Calculated properties

[RPBE//r2SCAN+rVV10] F-covered SiO2(0001) (α-quartz, 9.7 F/nm²), etch step (*O)SiF3 + HCl(g) → *OH + SiClF3(g) (HCl breaking the last Si-O back bond; once the site has reacted with 1 HF), 1.44 nm² surface cell (remark: r2SCAN+rVV10 missed its lab check on barriers; a higher saddle may lie on the way): forward barrier from the adsorbed state = 2.09 eV, ETS (relative to separated reactants) = 2.17 eV, E(TS) − E(adsorbed products) = 2.21 eV, overall barrier height (greatest energy of any state above any preceding one, desorption steps included) = 2.17 eV